| Crystal | Symmetry | Functional | Result |
|---|---|---|---|
| trigonal RbAgNiF6 (rubidium silver nickel fluoride) | No. 149 | r²SCAN+U shifted to the HSE06 gap | refractive index at 589 nm (E ⊥ c) 1.93; index of refraction along c at a wavelength of 589 nm 1.63 |
| cubic TiVRuSn intermetallic | No. 216 | r²SCAN | plasma frequency ωp 0.38 eV; Fermi velocity vF (rms) 1.75 ×10⁵ m/s; resistivity–mean free path product (ρλ) 651 ×10⁻¹⁶ Ω m²; spin polarization of the current 31 % |